Calculated properties

When the (11-20) face of Cd2In2O5 (cadmium indium oxide) in R3m is calculated with r²SCAN, the E_vac − E_VBM is 5.8 eV.
When HgZn2Se3 (mercury zinc selenide) in Imm2 is calculated with G₀W₀@r2SCAN (with r2SCAN's spin-orbit coupling added), the calculated spin-orbit-corrected G0W0 minimum direct gap is 1.35 eV and the calculated G0W0+SOC direct–fundamental gap difference is 0.00 eV.
When interstitial Co in Ag2SnTe2Se in Cmc2_1 is calculated with the study of a defect (r2SCAN+rVV10, against HSE06's band edges), the defect formation energy for a midgap Fermi level, minimized over the allowed atomic chemical potentials is 1.84 eV and the formation energy of the interstitial with the Fermi level at midgap, referenced to the pure element is 1.26 eV.
We ran LDA on interstitial O in Nb2Mo2AlC3 (niobium molybdenum aluminum carbide) in P6_3/mmc and found that its binding energy of a single interstitial O atom is 4.13 eV, its relaxation volume Ω_rel of an interstitial oxygen atom is 3.1 Å^3 and its Δμ_tot of the cell upon incorporation of a single O atom is 0.00 Bohr magnetons.